Crystal; Space group; Case; Method; Result
AgNaF4; I4/mcm; temperature: 300; Boltzmann equation in PET-MAD, on a structure that the potential relaxed and DFT didn't; "proportion of lattice thermal conductivity due to interband phonon tunnelling at 300 K (Boltzmann transport, machine-learned interatomic potential) 14 %; 4ph share of the total scattering rate of heat-carrying phonons at 300 K (phonon BTE with an ML potential) 16 %; MFP below which phonons contribute 50% of κ_lat at 300 K (ML potential, BTE) 8.9 nm"
Cs2UO4; I4/mmm; temperature: 300; Boltzmann equation in PET-OMat, on a structure that the potential relaxed and DFT didn't; "proportion of lattice thermal conductivity due to interband phonon tunnelling at 300 K (Boltzmann transport, machine-learned interatomic potential) 5 %; 4ph share of the total scattering rate of heat-carrying phonons at 300 K (phonon BTE with an ML potential) 12 %; MFP below which phonons contribute 50% of κ_lat at 300 K (ML potential, BTE) 11.2 nm"
BeAg2SiO4; C222; temperature: 300; Boltzmann equation in PET-MAD, on a structure that the potential relaxed and DFT didn't; "proportion of lattice thermal conductivity due to interband phonon tunnelling at 300 K (Boltzmann transport, machine-learned interatomic potential) 2 %; 4ph share of the total scattering rate of heat-carrying phonons at 300 K (phonon BTE with an ML potential) 9 %; MFP below which phonons contribute 50% of κ_lat at 300 K (ML potential, BTE) 30.5 nm"
scandium vanadate; Cmcm; temperature: 300; Boltzmann equation in PET-OMat, on a structure that the potential relaxed and DFT didn't; "proportion of lattice thermal conductivity due to interband phonon tunnelling at 300 K (Boltzmann transport, machine-learned interatomic potential) 4 %; 4ph share of the total scattering rate of heat-carrying phonons at 300 K (phonon BTE with an ML potential) 8 %; MFP below which phonons contribute 50% of κ_lat at 300 K (ML potential, BTE) 30.2 nm"
HfPdSe2S2; P-3m1; temperature: 300; Boltzmann equation in PET-MAD, on a structure that the potential relaxed and DFT didn't; "proportion of lattice thermal conductivity due to interband phonon tunnelling at 300 K (Boltzmann transport, machine-learned interatomic potential) 0.0 %; 4ph share of the total scattering rate of heat-carrying phonons at 300 K (phonon BTE with an ML potential) 8 %; MFP below which phonons contribute 50% of κ_lat at 300 K (ML potential, BTE) 72.9 nm"
TiCu2Tl2Se4; P42/mcm; temperature: 300; Boltzmann equation in PET-MAD, on a structure that the potential relaxed and DFT didn't; "proportion of lattice thermal conductivity due to interband phonon tunnelling at 300 K (Boltzmann transport, machine-learned interatomic potential) 24 %; 4ph share of the total scattering rate of heat-carrying phonons at 300 K (phonon BTE with an ML potential) 25 %; MFP below which phonons contribute 50% of κ_lat at 300 K (ML potential, BTE) 2.0 nm"
chalcopyrite CuBS2; -; temperature: 300; Boltzmann equation in PET-MAD, on a structure that the potential relaxed and DFT didn't; "proportion of lattice thermal conductivity due to interband phonon tunnelling at 300 K (Boltzmann transport, machine-learned interatomic potential) 2 %; 4ph share of the total scattering rate of heat-carrying phonons at 300 K (phonon BTE with an ML potential) 9 %; MFP below which phonons contribute 50% of κ_lat at 300 K (ML potential, BTE) 165.2 nm"
VSm2PO8; Pc; temperature: 300; Boltzmann equation in PET-OMat, on a structure that the potential relaxed and DFT didn't; "proportion of lattice thermal conductivity due to interband phonon tunnelling at 300 K (Boltzmann transport, machine-learned interatomic potential) 25 %; 4ph share of the total scattering rate of heat-carrying phonons at 300 K (phonon BTE with an ML potential) 8 %; MFP below which phonons contribute 50% of κ_lat at 300 K (ML potential, BTE) 11.2 nm; 300 K lattice thermal conductivity (LTC) along a from the Peierls–Boltzmann equation using a machine-learned potential 1.56 W/(m·K); bb component of the lattice thermal conductivity tensor at 300 K (BTE with MLIP force constants) 1.53 W/(m·K); lattice thermal conductivity along the c axis at 300 K (BTE, MLIP) 1.65 W/(m·K)"
CdBaCs2Sb2; Pmc21; temperature: 300; Boltzmann equation in PET-MAD, on a structure that the potential relaxed and DFT didn't; "proportion of lattice thermal conductivity due to interband phonon tunnelling at 300 K (Boltzmann transport, machine-learned interatomic potential) 43 %; 4ph share of the total scattering rate of heat-carrying phonons at 300 K (phonon BTE with an ML potential) 16 %; MFP below which phonons contribute 50% of κ_lat at 300 K (ML potential, BTE) 3.3 nm"
Pt2PdS6; P-31m; temperature: 300; Boltzmann equation in PET-MAD, on a structure that the potential relaxed and DFT didn't; "proportion of lattice thermal conductivity due to interband phonon tunnelling at 300 K (Boltzmann transport, machine-learned interatomic potential) 0.0 %; 4ph share of the total scattering rate of heat-carrying phonons at 300 K (phonon BTE with an ML potential) 6 %; MFP below which phonons contribute 50% of κ_lat at 300 K (ML potential, BTE) 233.0 nm"
rhombohedral perovskite lanthanum aluminate; -; temperature: 300; Boltzmann equation in PET-MAD, on a structure that the potential relaxed and DFT didn't; "proportion of lattice thermal conductivity due to interband phonon tunnelling at 300 K (Boltzmann transport, machine-learned interatomic potential) 7 %; 4ph share of the total scattering rate of heat-carrying phonons at 300 K (phonon BTE with an ML potential) 7 %; MFP below which phonons contribute 50% of κ_lat at 300 K (ML potential, BTE) 5.0 nm"
MgBr2; Pnnm; temperature: 300; Boltzmann equation in PET-MAD, on a structure that the potential relaxed and DFT didn't; "proportion of lattice thermal conductivity due to interband phonon tunnelling at 300 K (Boltzmann transport, machine-learned interatomic potential) 7 %; 4ph share of the total scattering rate of heat-carrying phonons at 300 K (phonon BTE with an ML potential) 13 %; MFP below which phonons contribute 50% of κ_lat at 300 K (ML potential, BTE) 7.9 nm"
CaAsN; Pnma; temperature: 300; Boltzmann equation in PET-MAD, on a structure that the potential relaxed and DFT didn't; "proportion of lattice thermal conductivity due to interband phonon tunnelling at 300 K (Boltzmann transport, machine-learned interatomic potential) 10 %; 4ph share of the total scattering rate of heat-carrying phonons at 300 K (phonon BTE with an ML potential) 11 %; MFP below which phonons contribute 50% of κ_lat at 300 K (ML potential, BTE) 8.6 nm"
MgBeGeO4; Pnma; temperature: 300; Boltzmann equation in PET-MAD, on a structure that the potential relaxed and DFT didn't; "proportion of lattice thermal conductivity due to interband phonon tunnelling at 300 K (Boltzmann transport, machine-learned interatomic potential) 2 %; 4ph share of the total scattering rate of heat-carrying phonons at 300 K (phonon BTE with an ML potential) 2 %; MFP below which phonons contribute 50% of κ_lat at 300 K (ML potential, BTE) 55.8 nm"
NbS2Cl2; C2/m; temperature: 300; Boltzmann equation in PET-MAD, on a structure that the potential relaxed and DFT didn't; "proportion of lattice thermal conductivity due to interband phonon tunnelling at 300 K (Boltzmann transport, machine-learned interatomic potential) 2 %; 4ph share of the total scattering rate of heat-carrying phonons at 300 K (phonon BTE with an ML potential) 6 %; MFP below which phonons contribute 50% of κ_lat at 300 K (ML potential, BTE) 43.7 nm"
samarium oxyfluoride; P63/m; temperature: 300; Boltzmann equation in PET-OMat, on a structure that the potential relaxed and DFT didn't; "proportion of lattice thermal conductivity due to interband phonon tunnelling at 300 K (Boltzmann transport, machine-learned interatomic potential) 10 %; 4ph share of the total scattering rate of heat-carrying phonons at 300 K (phonon BTE with an ML potential) 5 %; MFP below which phonons contribute 50% of κ_lat at 300 K (ML potential, BTE) 29.5 nm"